DFT results

At the r2SCAN+rVV10 level, Y4GeSb2As (P2/m) shows an absorption of a small sphere in water (400 to 700 nm) of 16 μm²/μm³ and an absorption of a small sphere in water (700 to 1350 nm) of 11 μm²/μm³.

According to DFT (r2SCAN), Sc2HfRh (Cmcm) has an absorption of a small sphere in water (400 to 700 nm) of 17 μm²/μm³ and an absorption of a small sphere in water (700 to 1350 nm) of 5.6 μm²/μm³.

At the DFT (r2SCAN) level, Pt3PdCa2Sb4 (P-4m2) shows an absorption of a small sphere in water (400 to 700 nm) of 24 μm²/μm³ and an absorption of a small sphere in water (700 to 1350 nm) of 6.3 μm²/μm³.

At the DFT (r2SCAN) level, Zn4PtRh (C2/m) shows an absorption of a small sphere in water (400 to 700 nm) of 20 μm²/μm³ and an absorption of a small sphere in water (700 to 1350 nm) of 5.6 μm²/μm³.

According to DFT (r2SCAN), Ru2SrSb2 (I4/mmm) has an absorption of a small sphere in water (400 to 700 nm) of 18 μm²/μm³ and an absorption of a small sphere in water (700 to 1350 nm) of 6.6 μm²/μm³.

At the DFT (r2SCAN) level, Ni2MgAs (Cmcm) shows an absorption of a small sphere in water (400 to 700 nm) of 19 μm²/μm³ and an absorption of a small sphere in water (700 to 1350 nm) of 5.7 μm²/μm³.

At the DFT (r2SCAN) level, AlCu3Y2 (Fmmm) shows an absorption of a small sphere in water (400 to 700 nm) of 37 μm²/μm³ and an absorption of a small sphere in water (700 to 1350 nm) of 3.7 μm²/μm³.

At the DFT (r2SCAN) level, Cu4MgSr (F-43m) shows an absorption of a small sphere in water (400 to 700 nm) of 29 μm²/μm³ and an absorption of a small sphere in water (700 to 1350 nm) of 4.8 μm²/μm³.

According to DFT (r2SCAN), Pb3Sr2 (P4/mbm) has an absorption of a small sphere in water (400 to 700 nm) of 17 μm²/μm³ and an absorption of a small sphere in water (700 to 1350 nm) of 6.6 μm²/μm³.

According to DFT (r2SCAN), RhPtZn4Ge2 (P-6m2) has an absorption of a small sphere in water (400 to 700 nm) of 12 μm²/μm³ and an absorption of a small sphere in water (700 to 1350 nm) of 4.2 μm²/μm³.

At the DFT (r2SCAN) level, Zn3RuSc4 (P4/mmm) shows an absorption of a small sphere in water (400 to 700 nm) of 16 μm²/μm³ and an absorption of a small sphere in water (700 to 1350 nm) of 7.8 μm²/μm³.

At the DFT (r2SCAN) level, Ga2Y5Ge (I4/mcm) shows an absorption of a small sphere in water (400 to 700 nm) of 22 μm²/μm³ and an absorption of a small sphere in water (700 to 1350 nm) of 5.4 μm²/μm³.